[DFT (PBEsol)] cubic LaSc3 (#221): mean atomic volume = 26.2 Å³ per atom
[DFT (PBE)] B2 AuZn(1 1 0) slab, d_slab = 11.2 Å: average DOS within approximately ±0.2 eV of the Fermi level = 0.262 states/eV per atom
[DFT (PBE)] zincblende SiC, Bi_Si, 1 of 16 replaced (remark: doubtful): M_tot per cell = 0.405 Bohr magnetons, largest single-site spin moment (m_max) = 0.019 Bohr magnetons
[r²SCAN+rVV10] orthorhombic HfZr2CN2(0 0 1) slab (#71), d_slab = 14.7 Å: calculated VBM–CBM gap = 0.00 eV